Computed values

NaIrS2 [P63/mmc] by DD-r²SCANH -> calculated energy gap 1.82 eV
In3GaAs3Sb [Pm, monoclinic], +1.5% strain along the [001] axis, no transverse cell relaxation by SOGGA11 -> E(ε) − E(0) 1.462 meV per atom, σ_uniaxial (tensile > 0) 1.228 GPa